Computed values

Compound	Case	Theory	Remark	Frequency of the soft mode polarized along a [cm⁻¹]	Soft phonon frequency for polarization along b [cm⁻¹]	Soft-mode wavenumber along c [cm⁻¹]	Soft-mode share of the a-axis lattice permittivity	Soft-mode fraction of the ionic dielectric constant along b	Fraction of the c-axis ionic permittivity due to the soft mode
TiO₂:Al,Ta (rutile, 1 Al_Ti + 1 Ta_Ti in 16 f.u.)	lowest arrangement found, stress-free, space group Fmmm, the ideal rutile cell's axes a ≤ b	r2SCAN+rVV10	this method missed its lab check; undoped rutile TiO2 comes out much too soft	77	77	76	0.27	0.27	0.19
rutile cell of 8 TiO₂ formula units in which zirconium replaces 1 of the titanium atoms	film of Cm symmetry, (110) orientation, epitaxially clamped to IrO₂, axes of the rutile aristotype, a ≤ b convention	DFT (PBEsol)	the same calculation in r2SCAN+rVV10 missed its lab check; for one orientation of the dopants; the cell is polar, so this may be a frozen ferroelectric's response; its symmetry isn't settled; r2SCAN+rVV10 missed a lab check of how strain shifts anatase's soft mode; undoped rutile TiO2 comes out much too soft	-9	-9	29	0.80	0.80	0.22
Ruddlesden-Popper Sr3Ti2O7 with 1 La for Sr and 1 Na for Sr in 2 formula units	lowest arrangement found, stress-free, space group P1, the ideal Ruddlesden-Popper cell's axes a ≤ b	DFT-LDA	the same calculation in r2SCAN+rVV10 missed its lab check; the cell is polar, so this may be a frozen ferroelectric's response	62	113	184	0.13	0.14	0.12
layered Ruddlesden-Popper perovskite Sr₄Ti₃O₁₀	(001) film at +2% biaxial strain, space group Aea2, the ideal Ruddlesden-Popper cell's axes a ≤ b	DFT-LDA	the same calculation in r2SCAN+rVV10 missed its lab check; the cell is polar, so this may be a frozen ferroelectric's response; r2SCAN+rVV10 missed a lab check of how strain shifts anatase's soft mode	121	121	181	0.29	0.29	0.24
(100)-oriented TiO₂/SiO₂ superlattice in the rutile structure	1 and 1 cation planes in turn, stress-free, space group Cmmm, the ideal rutile cell's axes	r2SCAN+rVV10	this method missed its lab check; undoped rutile TiO2 comes out much too soft	261	261	129	0.59	0.59	0.89
La/Al co-doped SrTiO₃ perovskite (1 La replacing Sr and 1 Al replacing Ti per 4 f.u.)	lowest-energy arrangement identified, (001) epitaxial film, biaxial misfit strain -3%, P2, a_pc ≤ b_pc	r2SCAN+rVV10	this method missed its lab check; for one orientation of the dopants; r2SCAN+rVV10 missed a lab check of how strain shifts anatase's soft mode; omits the quantum motion that keeps real SrTiO3 non-polar	199	162	111	0.36	0.11	0.52
perovskite modification of CaZrO₃	biaxially strained (111) film, ε = +2%, space group P21/c, pseudo-cubic frame with a ≤ b ≤ c	DFT (PBEsol)	the same calculation in r2SCAN+rVV10 missed its lab check; r2SCAN+rVV10 missed a lab check of how strain shifts anatase's soft mode	167	167	80	0.14	0.14	0.68
Ruddlesden-Popper Ca3Zr2O7	(001) film at -2% biaxial strain, space group Cmc21, the ideal Ruddlesden-Popper cell's axes a ≤ b	DFT (PBEsol)	the same calculation in r2SCAN+rVV10 missed its lab check; r2SCAN+rVV10 missed a lab check of how strain shifts anatase's soft mode	90	90	79	0.19	0.19	0.44
perovskite modification of CaHfO₃	P1̄ film in (110) orientation, strained 0% along both in-plane directions, a ≤ b in the pseudocubic basis	DFT (PBEsol)	the same calculation in r2SCAN+rVV10 missed its lab check; r2SCAN+rVV10 missed a lab check of how strain shifts anatase's soft mode	80	180	180	0.40	0.22	0.22
perovskite CaTiO3 with 2 Sc for Ti and 1 O vacancy in 8 formula units	lowest arrangement found, stress-free, space group P1, pseudocubic axes a ≤ b ≤ c	DFT-LDA	the same calculation in r2SCAN+rVV10 missed its lab check; the cell is polar, so this may be a frozen ferroelectric's response	83	143	115	0.26	0.17	0.07
Hf-alloyed SrTiO₃ perovskite with 1 Hf on the Ti sublattice per 4 formula units	(001)-oriented film fully strained on SrMoO₃, P1 symmetry, pseudocubic axes a ≤ b	r2SCAN+rVV10	this method missed its lab check; for one orientation of the dopants; the cell is polar, so this may be a frozen ferroelectric's response; r2SCAN+rVV10 missed a lab check of how strain shifts anatase's soft mode; omits the quantum motion that keeps real SrTiO3 non-polar	157	157	168	0.19	0.19	0.10
perovskite BaSnO3	(110) film at 0% biaxial strain, space group Pm-3m, pseudocubic axes a ≤ b	r2SCAN+rVV10	this method missed its lab check; r2SCAN+rVV10 missed a lab check of how strain shifts anatase's soft mode	135	135	135	0.12	0.20	0.33
rutile-structured TiO₂ with 2 lanthanum substituted for titanium and 1 missing oxygen atom per 8 formula units	lowest-energy site configuration examined, film of (110) orientation biaxially strained to +2%, P1 space group, axes as in ideal rutile with b ≥ a	DFT-LDA	the same calculation in r2SCAN+rVV10 missed its lab check; the rutile cell is partly reconstructed; for one orientation of the dopants; r2SCAN+rVV10 missed a lab check of how strain shifts anatase's soft mode; undoped rutile TiO2 comes out much too soft	183	210	210	0.12	0.16	0.14
TiO₂:Y,W (rutile, 2 Y_Ti + 1 W_Ti in 8 f.u.)	energetically preferred among the configurations studied, free of stress, space group No. 44 (Imm2), a ≤ b (ideal rutile host axes)	DFT (PBEsol)	the same calculation in r2SCAN+rVV10 missed its lab check; the cell is polar, so this may be a frozen ferroelectric's response; undoped rutile TiO2 comes out much too soft	77	77	61	0.21	0.21	0.30
Be-doped rock-salt MgO (4 Be replacing Mg in 16 formula units)	one quasi-random cell, (111) film clamped to the lattice of VN, space group P1, pseudocubic axes a ≤ b ≤ c	DFT (PBEsol)	the same calculation in r2SCAN+rVV10 missed its lab check; for one orientation of the dopants; r2SCAN+rVV10 missed a lab check of how strain shifts anatase's soft mode	409	409	420	0.07	0.13	0.13
Al-doped, O-deficient anatase TiO₂ (2 Al_Ti + 1 V_O in 8 f.u.)	lowest arrangement found, (001) film at 0% biaxial strain, space group P-1, the ideal anatase cell's axes a ≤ b	r2SCAN+rVV10	this method missed its lab check; the anatase cell is partly reconstructed; r2SCAN+rVV10 missed a lab check of how strain shifts anatase's soft mode	368	87	87	0.15	0.15	0.13
scandium- and vanadium-doped TiO₂ anatase (1 Sc and 1 V in place of titanium in 8 formula units)	minimum-energy configuration among those examined, no residual stress, sp. gr. P4̄2m, anatase parent-cell axes (a ≤ b)	DFT-LDA	the same calculation in r2SCAN+rVV10 missed its lab check	194	194	312	0.13	0.13	0.58
TiO₂:In,Ta (rutile, 4 In_Ti + 4 Ta_Ti in 8 f.u.)	minimum-energy configuration among those sampled, fully optimized, P4̄21m symmetry, axes as in undistorted rutile, ordered a ≤ b	r2SCAN+rVV10	this method missed its lab check; undoped rutile TiO2 comes out much too soft	194	194	247	0.74	0.74	0.11
anatase TiO₂ co-doped with 1 Ca substituting for Ti and 2 interstitial H per 16 formula units	minimum-energy configuration among those examined, symmetry C2, at zero applied stress, ideal anatase axes ordered a ≤ b	r2SCAN+rVV10	this method missed its lab check	263	263	57	0.17	0.17	0.11
layered Ruddlesden-Popper perovskite Sr₂TiO₄	(001) film, -1% epitaxial strain, I4/mmm phase, ideal RP cell axes, a ≤ b	DFT-LDA	the same calculation in r2SCAN+rVV10 missed its lab check; r2SCAN+rVV10 missed a lab check of how strain shifts anatase's soft mode	160	160	223	0.54	0.54	0.32
rutile cell of 8 TiO₂ formula units in which cerium replaces 1 of the titanium atoms	stress-free, space group Cm, the ideal rutile cell's axes a ≤ b	r2SCAN+rVV10	this method missed its lab check; functionals disagree on how polar it is; the cell is polar, so this may be a frozen ferroelectric's response; its symmetry isn't settled; undoped rutile TiO2 comes out much too soft	12	12	63	0.20	0.20	0.21
rutile TiO2 with 2 Al for Ti and 1 O vacancy in 16 formula units	lowest arrangement found, (110) film strained 50% of the way to the lattice of SnO2, space group Cm, the ideal rutile cell's axes a ≤ b	r2SCAN+rVV10	this method missed its lab check; the rutile cell can't hold a distortion that may lower it; for one orientation of the dopants; the cell is polar, so this may be a frozen ferroelectric's response; r2SCAN+rVV10 missed a lab check of how strain shifts anatase's soft mode; undoped rutile TiO2 comes out much too soft	58	58	95	0.40	0.40	0.57
Ruddlesden-Popper Ba2TiO4	(001) film at 0% biaxial strain, space group I4/mmm, the ideal Ruddlesden-Popper cell's axes a ≤ b	DFT-LDA	the same calculation in r2SCAN+rVV10 missed its lab check; functionals disagree on whether it's polar; r2SCAN+rVV10 missed a lab check of how strain shifts anatase's soft mode	71	71	193	0.99	0.99	0.50
a (001) superlattice of rock-salt MgO and BeO	4 and 2 cation planes in turn, stress-free, space group Pmn21, pseudocubic axes a ≤ b	DFT-LDA	the same calculation in r2SCAN+rVV10 missed its lab check; the rock-salt cell is probably only metastable	382	382	363	0.25	0.25	0.44